DFT results

When Fe_Ni in orthorhombic Sr2NiSi3 in Pmm2 (sublattice concentration 1/4) is calculated with r²SCAN, the a-axis length is 3.964 Å, the b lattice parameter is 4.726 Å, the lattice constant c is 7.169 Å, the mean dopant–neighbour distance over the 3 closest atoms is 2.343 Å and the change in average atomic volume is 0.974 %.

When a (0 1 0) slab of monoclinic PdTeSe in P21/m (5.9-Å-thick slab) is calculated with HLE17, the work function Φ is 6.16 eV.